oxygen occupying an arsenic lattice site near the interface of Al₂O₃ on As-terminated In₀.₅Ga₀.₅As(001), 9.4 Å into the In0.5Ga0.5As from interface 2, the lower As-terminated (001) face of In0.5Ga0.5As against Al2O3, at a site bonded to 2 Ga + 2 In by hybrid DFT (HSE06) (remark: one site in one model; this method missed its lab check) → Fermi-contact term A_iso for Ga-69, atom of highest spin density, q = 0 1475.4 MHz
V_N + 2H defect close to the Al₂O₃/Al₀.₂₅Ga₀.₇₅N(0001) interface, 1.5 Å from the Al₂O₃/Ga-face Al₀.₂₅Ga₀.₇₅N(0001) interface (interface 1), on the Al₀.₂₅Ga₀.₇₅N side by hybrid DFT (HSE06) (remark: one site in one model; this method missed its lab check) → Fermi-contact term A_iso for Ga-69, atom of highest spin density, q = -2 1492.9 MHz
near-interface V_Ga at SiO₂/GaN(11̄00), 4.3 Å from interface 2 on the GaN side, site with 4 N neighbors by hybrid DFT (HSE06) (remark: one site in one model; the defect moves or rebonds away from this site; this method missed its lab check) → Fermi-contact term A_iso for Ga-69, atom of highest spin density, q = +2 384.8 MHz